First-principles data

- Co3 Re1 Zr2 in No. 12: r²SCAN net spin moment 0.25 Bohr magnetons per atom
- B1 F1 Mg2 O3 in No. 62: PBE0 net spin moment 0.00 Bohr magnetons per atom
- BaBeH4 in P42/nmc: r²SCAN net spin moment 0.00 Bohr magnetons per atom
- Ca1 Li1 O4 V1 in No. 63: r²SCAN net spin moment 0.00 Bohr magnetons per atom